Calculated properties

Calculations on Mo2Ag2NiAl3 (P4mm) with PBEsol+SOC yield a density of states within about 0.2 eV of the Fermi level of 0.752 states/eV per atom, a largest spin moment on one atom of 0.589 μB and a largest orbital moment on one atom, in size of 0.030 μB.
With LDA, we obtain for CuIn2Bi (R3m) (+1.2% biaxial strain in the (0001) plane) a density of states within about 0.2 eV of the Fermi level of 0.439 states/eV per atom and a mean Fermi velocity of 9.031 10⁵ m/s.
Calculations on Mn3Pd4 (C2/m) with PBEsol+SOC (remark: not the ground state) yield a density of states within about 0.2 eV of the Fermi level of 0.541 states/eV per atom, a largest spin moment on one atom of 3.854 μB and a largest orbital moment on one atom, in size of 0.028 μB.
Calculations on RuAg2Cu3 (P3m1) with r²SCAN-L yield a density of states within about 0.2 eV of the Fermi level of 0.540 states/eV per atom and a spin polarisation near the Fermi level of 5.61 %.
With r²SCAN, we obtain for In3PAs2 (P-3m1) (remark: doubtful) a density of states within about 0.2 eV of the Fermi level of 0.463 states/eV per atom.
With TPSS, we obtain for Mg2Pd6B (Fm-3m) a density of states within about 0.2 eV of the Fermi level of 0.348 states/eV per atom.
Calculations on Zr3VCN3 (P4/mmm) with r²SCAN+SOC (remark: not the ground state) yield a density of states within about 0.2 eV of the Fermi level of 0.340 states/eV per atom, a largest spin moment on one atom of 1.816 μB and a largest orbital moment on one atom, in size of 0.028 μB.
With r²SCAN, we obtain for Gd4SnPTe2 (P2/m) a density of states within about 0.2 eV of the Fermi level of 0.306 states/eV per atom, a spin polarisation near the Fermi level of 21.37 % and a largest spin moment on one atom of 6.819 μB.
Calculations on NaSnTe2 (I4/mcm) with HSE06 yield a density of states within about 0.2 eV of the Fermi level of 0.215 states/eV per atom.
Calculations on Cs4PtO4 (C2/m) with BLYP yield a density of states within about 0.2 eV of the Fermi level of 1.328 states/eV per atom.
With PBEsol, we obtain for ScAuPb5 (P4/mmm) a density of states within about 0.2 eV of the Fermi level of 0.597 states/eV per atom.
With LDA, we obtain for NbSn2S3Se3 (R3) (P = 4 GPa) (remark: doubtful: the average over energy may be far from the value at the Fermi level itself, and can even change the other way) a density of states within about 0.2 eV of the Fermi level of 0.239 states/eV per atom.
With r²SCAN, we obtain for Ir4N (Pm-3m) a density of states within about 0.2 eV of the Fermi level of 1.408 states/eV per atom and an elastic constant C44 of 30.53 GPa.
With r²SCAN, we obtain for HgPd2Ag (Fm-3m) a density of states within about 0.2 eV of the Fermi level of 0.256 states/eV per atom and a mean Fermi velocity of 8.357 10⁵ m/s.
With MGGAC, we obtain for Ti2TaRh (Ama2) a density of states within about 0.2 eV of the Fermi level of 1.019 states/eV per atom.
With BEEF-vdW, we obtain for Rh4Co5Ni (P-6m2) (+3% uniaxial strain along [11-20]) a density of states within about 0.2 eV of the Fermi level of 1.287 states/eV per atom, a spin polarisation near the Fermi level of -13.75 % and a largest spin moment on one atom of 1.791 μB.